{"formula": "Nb2W2CN3", "sg": "Pm", "case": "neutral H interstitial, 24-atom cell", "xc": "r2SCAN meta-GGA", "largest displacement of a host atom [Å]": 0.056}